First-principles data

Zn/α-Ga₂O₃(0001) Schottky contact | DFT-r2SCAN | interface energy per unit area 0.77 J m⁻²
ScCo on GaN(0001) | DFT-r2SCAN | interface energy per unit area 0.85 J m⁻²
YAg/Ge(001) Schottky contact | DFT-r2SCAN | interface energy per unit area -1.32 J m⁻²
LuB₂/AlGaAs₂(110) Schottky contact | DFT-r2SCAN | interface energy per unit area 0.87 J m⁻²